DFT results

Task: estimate the hybrid DFT (HSE06) result for ilmenite SnCdO$_{3}$ (space group R$\bar{3}$) (uniaxially strained by -1.2% along [1$\bar{1}$00]).
Answer: electron effective mass 0.22 electron masses

Task: estimate the PET-MAD-S 1.6 (machine-learned potential) result for Mg$_{6}$Si$_{2}$NF (space group Fm$\bar{3}$m).
Answer: bulk modulus 79 GPa

Q: What does DFT (PBEsol) give for AgNaKRbF$_{6}$ (space group F$\bar{4}$3m) (in the RbKNaCuF$_{6}$ lattice)?
A: The density of states within about 0.2 eV of the Fermi level is 0.875 states/eV per atom.

Task: estimate the SevenNet-l3i5 (machine-learned potential) result for Pt$_{5}$Co$_{3}$Ti (space group Imm2).
Answer: formation energy -0.38 eV per atom